DFT results

Compound & Symmetry & Theory & Result \\
\hline
tetragonal TiMn₂O₆ & P4₂/mnm, tetragonal & r2SCAN & direction-averaged CLTE at room temperature (full QHA with r2SCAN) 5.4 10⁻⁶/K; absolute ratio of negative- to positive-Grüneisen mode contributions to thermal expansion at room temperature, calculated with r²SCAN 3 %; phonon thermal conductivity divided by linear expansion coefficient at room temperature from r2SCAN 3.79 MW/m \\
Cu3As & Pmmn & r2SCAN & direction-averaged CLTE at room temperature (full QHA with r2SCAN) 29.3 10⁻⁶/K; absolute ratio of negative- to positive-Grüneisen mode contributions to thermal expansion at room temperature, calculated with r²SCAN 0.00 %; product of the modulus of elasticity E and the squared mean coefficient of linear thermal expansion at room temperature from r²SCAN 49.5 J/(m³ K²) \\
TiTa3Al3 & P-6m2 & r2SCAN & direction-averaged CLTE at room temperature (full QHA with r2SCAN) 7.9 10⁻⁶/K; absolute ratio of negative- to positive-Grüneisen mode contributions to thermal expansion at room temperature, calculated with r²SCAN 0.00 % \\